First-principles data

According to r2SCAN on HSE06 geometries, the (N_O–N_O) defect complex in bixbyite In2O3 (Ia-3) (charge +1, spin 1/2, about C2 symmetry) has a sum of In atomic spin populations of 0.03 electrons, a sum of N atomic spin populations of 0.87 electrons and a sum of O atomic spin populations of 0.10 electrons.